Computed values

## InKO2 (space group R-3m, #166), using the AgInO2 cell parameters
r2SCAN meta-GGA results
elastic constant C11: 213.3 GPa
elastic constant C12: 89.07 GPa
elastic constant C13: 134.7 GPa
elastic constant C33: 435.9 GPa
elastic constant C44: -90.74 GPa

## Cu3P (space group Pm-3m, #221)
PET-OMat-S (machine-learned potential) results
remark: doubtful: the cell is unstable against strain in DFT
elastic constant C11: 179.5 GPa
elastic constant C12: 8.59 GPa
elastic constant C44: -3.11 GPa

## AgMg5 (space group I4/mcm), on the lattice of AgCd5
PET-OMat-S (machine-learned potential) results
elastic constant C11: 37.40 GPa
elastic constant C12: 38.84 GPa
elastic constant C13: 23.81 GPa
elastic constant C33: 80.00 GPa
elastic constant C44: 9.06 GPa

## AlBMnO6Sn (space group R3, #146)
PET-OMat-S (machine-learned potential) results
elastic constant C11: 212.1 GPa
elastic constant C12: 109.5 GPa
elastic constant C13: 34.04 GPa
elastic constant C33: 187.9 GPa
elastic constant C44: -8.97 GPa

## Pt2W3 (space group P63/mmc, #194)
SevenNet-0 (machine-learned potential) results
remark: doubtful: the cell is unstable against strain in DFT
elastic constant C11: 232.3 GPa
elastic constant C12: 282.6 GPa
elastic constant C13: 258.9 GPa
elastic constant C33: 378.4 GPa
elastic constant C44: 78.51 GPa

## Co3Fe7 (space group P3m1, #156)
MACE-MPA-0 (machine-learned potential) results
elastic constant C11: 66.89 GPa
elastic constant C12: 206.5 GPa
elastic constant C13: 32.95 GPa
elastic constant C33: 191.1 GPa
elastic constant C44: 28.25 GPa

## IrNi7 (space group P4/mmm, #123)
GGA-PBEsol results
remark: doubtful: the cell is unstable against strain in DFT
elastic constant C11: 440.4 GPa
elastic constant C12: 36.48 GPa
elastic constant C13: 202.6 GPa
elastic constant C33: 355.3 GPa
elastic constant C44: 140.6 GPa

## Cl3Rb (space group R-3m, #166), using the KCl3 cell parameters
r2SCAN meta-GGA results
elastic constant C11: 14.96 GPa
elastic constant C12: 18.72 GPa
elastic constant C13: 19.34 GPa
elastic constant C33: 29.47 GPa
elastic constant C44: -4.62 GPa

## Cl2HfSe (space group R3m, #160)
MACE-MPA-0 (machine-learned potential) results
remark: doubtful: the cell is unstable against strain in DFT
elastic constant C11: -282.9 GPa
elastic constant C12: -243.7 GPa
elastic constant C13: -172.6 GPa
elastic constant C33: 25.46 GPa
elastic constant C44: 22.84 GPa

## FeGa2Ta2 (space group P4/mbm, #127)
PET-OMat-S (machine-learned potential) results
elastic constant C11: 193.5 GPa
elastic constant C12: 205.3 GPa
elastic constant C13: 151.3 GPa
elastic constant C33: 203.7 GPa
elastic constant C44: 133.0 GPa

## Pt3W (space group Pm-3n, #223)
PET-OMat-S (machine-learned potential) results
remark: doubtful: the cell is unstable against strain in DFT
elastic constant C11: 511.4 GPa
elastic constant C12: 132.4 GPa
elastic constant C44: -15.20 GPa

## Al3As2In3N4 (space group P3m1, #156)
PET-OMat-S (machine-learned potential) results
elastic constant C11: 139.4 GPa
elastic constant C12: 76.10 GPa
elastic constant C13: 44.47 GPa
elastic constant C33: 96.34 GPa
elastic constant C44: -17.01 GPa

## LiTaS3 (space group R3c)
MACE-MPA-0 (machine-learned potential) results
elastic constant C11: 68.24 GPa
elastic constant C12: 37.11 GPa
elastic constant C13: 27.90 GPa
elastic constant C33: 93.26 GPa
elastic constant C44: -10.88 GPa

## CdGa2Ir2 (space group P4/mbm, #127)
PET-MAD-S 1.6 (machine-learned potential) results
elastic constant C11: 104.5 GPa
elastic constant C12: 276.4 GPa
elastic constant C13: 106.6 GPa
elastic constant C33: 363.7 GPa
elastic constant C44: 57.83 GPa

## LuSF (space group P4/nmm)
PET-OMAD-S+D3(BJ) (machine-learned potential) results
elastic constant C11: 101.9 GPa
elastic constant C12: 116.3 GPa
elastic constant C13: 75.10 GPa
elastic constant C33: 159.6 GPa
elastic constant C44: 51.57 GPa

## BaPdSe3 (space group P63/mmc, #194)
MACE-MPA-0 (machine-learned potential) results
elastic constant C11: 56.86 GPa
elastic constant C12: 50.09 GPa
elastic constant C13: 24.91 GPa
elastic constant C33: 41.29 GPa
elastic constant C44: -8.99 GPa